Simulation summary

compound, symmetry, method, remark, specific surface energy [J m⁻²]
Mg3Al4Ir(HPO4)4(PO4)4·8H2O (111), P1, r²SCAN, perhaps lowered by a distortion, 0.9
Sc2Ir6B (110), Fm-3m, r²SCAN, -, 2.7